Computed values

[HISS] monoclinic NbWMo2C2 in P21: near-Fermi-level density of states (DOS, window half-width ≈ 0.4 eV) = 0.368 states/eV per atom
[r2SCAN+SOC] orthorhombic Y3CTe in Cmcm, (1 0 0) slab, 7.6 Å thick film (remark: doubtful: it includes the strain energy of another functional's geometry): specific surface energy = 1.18 J/m²
[HSEsol] tetragonal MgY2Rh in P4/mmm: near-Fermi-level density of states (DOS, window half-width ≈ 0.4 eV) = 0.586 states/eV per atom
[HSE06 hybrid DFT] TiRu6Al5 in C2/m, Cd substituting for Al (site 1 of 3), 1 in 15: near-Fermi-level density of states (DOS, window half-width ≈ 0.4 eV) = 0.551 states/eV per atom
[r2SCAN meta-GGA] cubic Cs2NaTlF6 in Fm-3m, gold atom occupying a thallium lattice site, 1 out of 4: net magnetic moment of the simulation cell (spin only) = 2 Bohr magnetons, largest local magnetic moment (spin contribution) = 1.086 Bohr magnetons
[r2SCAN meta-GGA] SrCuSF in P4/nmm, Se substituting for F, 1 in 8 (remark: doubtful: the moment doesn't fit the electron count, so bands are partly filled on this k-mesh): net magnetic moment of the simulation cell (spin only) = 0.897 Bohr magnetons, largest local magnetic moment (spin contribution) = 0.108 Bohr magnetons
[r2SCAN+D3(BJ)] Au4Ag3Al in P4/mmm, neutral Ag vacancy (site 1 of 2), 32-atom cell, from the pure elements (remark: doubtful: it includes the strain energy of another functional's geometry): E_form = 1.14 eV
[HSE06+D3(BJ)] monoclinic Sb4S2SeTe3 in Cm, nanosheet, 2 monolayers: calculated bandgap energy = 0.48 eV
[HSE06 hybrid DFT] tetragonal LaY4Au5 in P4/mmm, (1 1 0) slab, 7.5 Å thick film: near-Fermi-level density of states (DOS, window half-width ≈ 0.2 eV) = 0.637 states/eV per atom
[SevenNet-l3i5 (machine-learned potential)] tetragonal Sc3PdO in I4/mcm: C44 = 28.55 GPa, νH = 0.347, longitudinal acoustic velocity (polycrystalline average) = 5.067 km s⁻¹, transverse wave speed cT in a polycrystalline solid = 2.453 km s⁻¹, θD^el = 321.2 K
[r2SCAN meta-GGA] monoclinic La6SbBi2As3 in C2 (remark: doubtful: it includes the strain energy of another functional's geometry): mixing energy relative to La6SbBi5 and La6SbAs5 in the C2/m structure = 25.88 meV atom⁻¹
[HSE06 hybrid DFT] Hf4SiP in P4/mcc, (101) surface, 4.0 Å film: calculated bandgap energy = 0.00 eV
[r2SCAN meta-GGA] cubic AuAl7 in Fm-3m, neutral gold vacancy, supercell of 64 atoms: near-Fermi-level density of states (DOS, window half-width ≈ 0.4 eV) = 0.346 states/eV per atom
[r2SCAN+SOC] TaN in P-62m, Ga substituting for Ta (6-fold site), 1 in 18: near-Fermi-level density of states (DOS, window half-width ≈ 0.4 eV) = 0.131 states/eV per atom
[r2SCAN-L] LuIr3B2 in P6/mmm, Sr substituting for Lu, 1 in 6: near-Fermi-level density of states (DOS, window half-width ≈ 0.4 eV) = 0.335 states/eV per atom
[HSE06 hybrid DFT] tetragonal YAlN2 in P-4m2, neutral yttrium vacancy, 32-atom supercell, referenced to the pure elements: E_form = 7.32 eV
[r2SCAN+SOC] cubic LiZrPdAl in F-43m, yttrium atom occupying a zirconium lattice site, 1 out of 8: energy of substitution = 0.40 eV
[r2SCAN meta-GGA] tetragonal Co2HfSi2 in I4/mmm, gold atom occupying a silicon lattice site, 1 out of 10: lattice constant a = 3.728 Å, unit-cell parameter c = 9.650 Å, average distance from the dopant site to its 5 nearest neighbors = 2.446 Å, per-atom volume change ΔV/V0 = 2.613 %
[rev-vdW-DF2] rock-salt NbC in Fm-3m, N substituting for C, 12.5% N: near-Fermi-level density of states (DOS, window half-width ≈ 0.4 eV) = 0.320 states/eV per atom
[PET-OMAD-S (machine-learned potential)] trigonal YSc3C2S2 in P3m1, neutral carbon-on-sulfur antisite (next to 6 Sc), 32-atom supercell, referenced to the pure elements: E_form = 5.98 eV
[HSE06 hybrid DFT] CsCl-type ruthenium aluminide, platinum atom occupying an aluminum lattice site, 1 out of 16: near-Fermi-level density of states (DOS, window half-width ≈ 0.4 eV) = 0.554 states/eV per atom
[MACE-MPA-0 (machine-learned potential)] trigonal Ti2AgCu3 in P3m1, (11-20) slab, 4.0 Å thick film: specific surface energy = 1.29 J/m²
[MGGAC] monoclinic SnI2 (tin(II) iodide) in C2/m, nanosheet, 1-layer-thick film: calculated bandgap energy = 2.73 eV; vs lab value: bulk SnI2 (C2/m): band gap = 2.4 eV
[r2SCAN meta-GGA] tetragonal WPt4Cu3 in I4/mmm, (1 0 0) slab, 3.9 Å thick film: WF = 5.17 eV
[LAK] Mn4VFeGe2N2 in I422 (remark: doubtful): total magnetic moment per atom = 1.53 Bohr magnetons per atom
[HISS+SOC] Pb2SnS3, film with its surfaces parallel to the (100) planes, slab thickness ca. 8 Å, Miller indices {110} in the underlying cubic lattice, Cd substitution at the outermost Pb positions: ionization energy = 5.52 eV
[PET-OMat-S (machine-learned potential)] triclinic MoCo3Si3Ge in P1: Voigt–Reuss–Hill shear modulus = 79.06 GPa, Hill Young's modulus EH = 206.3 GPa, ω_max(Γ) of the simulation cell = 430.8 cm⁻¹, mixing energy relative to MoCo3Si4 and MoCo3Ge4 in the R3 structure = 16.77 meV atom⁻¹, νH = 0.305, longitudinal acoustic velocity (polycrystalline average) = 6.278 km s⁻¹
[r2SCAN meta-GGA] CaY3Zr2N6 in C2/m, (100) surface, 21.3 Å film: near-Fermi-level density of states (DOS, window half-width ≈ 0.2 eV) = 0.137 states/eV per atom
[WC] cubic diamond (carbon), substitutional chlorine dopant, 1 out of 54 (remark: doubtful): net magnetic moment of the simulation cell (spin only) = 0.333 Bohr magnetons, largest local magnetic moment (spin contribution) = 0.038 Bohr magnetons
[WC] LiBa2CuP2 in P-6m2, (11-20) surface, 10.7 Å film: electron affinity = 1.91 eV
[DFT (PBEsol)] cubic K2MnCl6 (potassium hexachloromanganate(IV)) in Fm-3m, sulfur atom occupying a chlorine lattice site, 1 out of 24: energy of substitution = 2.39 eV
[DFT (PBEsol)] trigonal Ge (germanium) in P-3m1, substitutional titanium dopant, 1 out of 36 (remark: doubtful): energy of substitution = 1.53 eV